Calculations on a monoclinic AlMn$_{2}$Sb(001) slab (space group P2$_{1}$) (4.9 Å thick film) with revPBE yield a density of states N(E) averaged over approximately E$_{F}$ ± 0.2 eV of 0.631 states/eV per atom, a spin polarization near E$_{F}$ of -46.40 % and a maximum local spin moment of 3.526 μB. Calculations on hcp Rh with LDA yield a density of states N(E) averaged over approximately E$_{F}$ ± 0.2 eV of 1.707 states/eV per atom and a mean Fermi velocity ⟨v$_{F}$⟩ of 3.955 10⁵ m/s. Calculations on a sheet of monoclinic ordered HfS$_{0.5}$SeTe$_{0.5}$ (space group Pm) (layer number N = 1) with LDA (remark: doubtful) yield a density of states N(E) averaged over approximately E$_{F}$ ± 0.2 eV of 0.104 states/eV per atom. With PW91, we obtain for the (110) surface of CoN (space group F-43m) (4.5 Å film) a density of states N(E) averaged over approximately E$_{F}$ ± 0.2 eV of 0.697 states/eV per atom. With r2SCAN, we obtain for an orthorhombic CNTi$_{4}$(100) slab (space group Cmmm) (3.5 Å thick film) a density of states N(E) averaged over approximately E$_{F}$ ± 0.2 eV of 0.956 states/eV per atom. Calculations on a tetragonal Co$_{2}$NiSi$_{6}$(100) slab (space group I4/mmm) (7.5 Å thick film) with r2SCAN+rVV10 yield a density of states N(E) averaged over approximately E$_{F}$ ± 0.2 eV of 0.510 states/eV per atom. Calculations on a tetragonal Al$_{2}$NiRh(110) slab (space group P4/mmm) (8.4 Å thick film) with revPBE yield a density of states N(E) averaged over approximately E$_{F}$ ± 0.2 eV of 0.475 states/eV per atom. Calculations on an orthorhombic Ag$_{3}$Sb(100) slab (space group Pmmn) (12.0 Å thick film) with PBE+D3(BJ) yield a density of states N(E) averaged over approximately E$_{F}$ ± 0.2 eV of 0.272 states/eV per atom. With r2SCAN, we obtain for a trigonal Au$_{3}$CoCu$_{2}$Sn$_{6}$(10-10) slab (space group P-3m1) (10.8 Å thick film) a density of states N(E) averaged over approximately E$_{F}$ ± 0.2 eV of 0.506 states/eV per atom. Calculations on a (001) film of AuCu$_{5}$ (approximately 13 Å thick, {111} in cubic notation, with zinc replacing the outermost copper) with r2SCAN (remark: doubtful) yield a density of states N(E) averaged over approximately E$_{F}$ ± 0.2 eV of 0.336 states/eV per atom. With PBE, we obtain for a monoclinic AgAu$_{5}$(100) slab (space group C2/m) (7.2 Å thick film) a density of states N(E) averaged over approximately E$_{F}$ ± 0.2 eV of 0.359 states/eV per atom. With LDA, we obtain for a trigonal C$_{3}$NbTaTi(11-20) slab (space group P3m1) (7.7 Å thick film) a density of states N(E) averaged over approximately E$_{F}$ ± 0.2 eV of 0.375 states/eV per atom.